First-principles data

theta-Al2Cu (space group I4/mcm) was studied in AM05, where its mean density of states in a window of roughly ±0.2 eV centred on EF equals 0.337 states/eV per atom.